Simulation summary

Al$_{2}$IrV (P4/mmm) by DFT (PBEsol) → cell volume per atom 13.8 Å³/atom
CuPt-ordered InAlP2 (R3m) by BEEF-vdW → cell volume per atom 23.6 Å³/atom
BiCuRb$_{2}$ (Cmcm) by SG4 → cell volume per atom 37.0 Å³/atom
ZnZr$_{2}$ (I4/mmm) by r2SCAN meta-GGA → cell volume per atom 20.4 Å³/atom